r²SCAN+rVV10 run on a-Si–Al–O–N (27.2 at.% Si, 11.7 at.% Al, 39.8 at.% O and 21.4 at.% N) (remark: a learned potential made the glass) finished: Cahill-Pohl minimum thermal conductivity at 300 K = 1.4 W/(m K), Cahill-Pohl minimum thermal conductivity at high temperature = 1.8 W/(m K), longitudinal speed of sound = 8.02 km/s, transverse speed of sound = 4.54 km/s
HSE run on a-Ta2O5, C interstitial defect (remark: this method failed its lab check; a learned potential made the glass) finished: standard deviation over sites of the transition level above valence band (+4/+2) = 0.18 eV, standard deviation over sites of the transition level above valence band (+2/0) = 0.22 eV, standard deviation over sites of the transition level above valence band (0/-2) = 0.17 eV, standard deviation over sites of the transition level above valence band (-2/-4) = 0.43 eV, standard deviation over sites of the transition level above valence band (+2/-1) = 0.19 eV, standard deviation over sites of the transition level above valence band (+1/-2) = 0.16 eV